DFT results

When Pb3S2Se(110) (#139) (6.0 Å slab) is calculated with DFT (PBEsol), the ionization energy is 4.36 eV. We ran PET-OMAD-S (machine-learned potential) on a sheet of HfTe2 (P-3m1) (1 layer) (remark: doubtful: it includes the strain energy of another functional's geometry) and found that its heat of formation is -0.81 eV per atom. When In3AsSb2 (#119) is calculated with r2SCAN meta-GGA, the cell volume per atom is 32.9 Å³/atom. When a 2D sheet of Sb2Te3 (diantimony tritelluride) (#62) (2L) is calculated with DFT-LDA, the CBM depth below vacuum is 4.13 eV. When Cu2TlTe2(101) (#139) (11.7 Å slab) is calculated with DFT (PBE), the mean nearest-neighbour (NN) spacing is 2.727 Å, the film thickness measured between the outermost atomic centers is 11.13 Å and the shortest nearest-neighbor distance is 2.521 Å. When lonsdaleite elemental silicon(0001) (H-capped slab of thickness 9.5 Å) is calculated with HSE06 hybrid DFT, the CBM depth below vacuum is 3.48 eV. When a neutral Se-on-S antisite in Pt3S2Se4 (C2/m) (27-atom cell) is calculated with r2SCAN+rVV10, the N(E) within ~0.4 eV of EF is 0.130 states/eV per atom. When a neutral Ge vacancy (site 1 of 2) in R8 Ge (R-3) (32-atom cell) is calculated with DFT (PBE), the mean outward displacement of first-shell atoms from the defect site is -0.031 Å and the max. displacement of host atoms is 0.735 Å. When a neutral Sc vacancy in ScAlN2 (R-3m) (28-atom cell) is calculated with DFT (PBE) (remark: doubtful: the moment doesn't fit the electron count, so bands are partly filled on this k-mesh), the net μ_spin per cell is 0.519 μ_B and the maximum spin magnetic moment on a single atom is 0.050 μ_B. When SnGeSi2O8 (P3) is calculated with r2SCAN meta-GGA, the heat of formation is -2.30 eV per atom. We ran LDA+U on HfZrTi2O8 (#115) and found that its cell volume per atom is 10.1 Å³/atom. When a substitutional Sn impurity at the Zr site (SnZr) (site 1 of 4) in Zr8N5 (#115) (12.5% Sn doping) is calculated with r2SCAN meta-GGA, the N(E) within ~0.4 eV of EF is 0.417 states/eV per atom. When Fe3Ni(010) (#65) (5.8 Å slab) is calculated with optB86b-vdW, the magnetic moment per atom is 2.16 μB/atom. We ran DFT-LDA on a sheet of Bi2InSbTe6 (remark: doubtful) and found that its CBM depth below vacuum is 4.99 eV. We ran DFT (PBEsol) on the neutral Al vacancy (VAl) in Ga3AlN3P (#156) (32 atoms per supercell) and found that its max. displacement of host atoms is 0.444 Å. We ran PBE0 on Pb2SeS (#123) (remark: doubtful: it includes the strain energy of another functional's geometry) and found that its ΔE_mix vs. Fm-3m PbS and Fm-3m PbSe is 12.54 meV atom⁻¹.